Simulation summary

Task: estimate the r2SCAN meta-GGA result for MgCdZn2S4 [No. 121].
Answer: density 3.79 g/cm³, energy above competing phases 25 meV/atom and cohesive energy 3.28 eV/atom

Task: estimate the HSE06 with r2SCAN's spin-orbit shift result for WS2 on BiITe.
Answer: calculated lower sheet's gap 1.17 eV and calculated upper sheet's gap 2.04 eV